Simulation summary

r²SCAN predicts that iron on the silicon sublattice at the Si-core 90° Shockley partial dislocation in SiC in F-43m, no. 216 (Burgers vector 1/6⟨112⟩, line along ⟨110⟩, glide plane (111), core structure: glide set, with the double-period reconstruction, one defect per 12.3 Å of line) (remark: this method missed its lab check in Si) has a binding energy to the dislocation (positive if they attract, Fermi level at mid-gap, charge 0 at the core and -1 in the bulk) of 1.86 eV, a binding energy to the dislocation (positive if they attract, charge +2) of 2.23 eV, a binding energy to the dislocation (positive if they attract, charge +1) of 1.96 eV, a binding energy to the dislocation (positive if they attract, charge 0) of 1.79 eV and a binding energy to the dislocation (positive if they attract, charge -1) of 1.13 eV.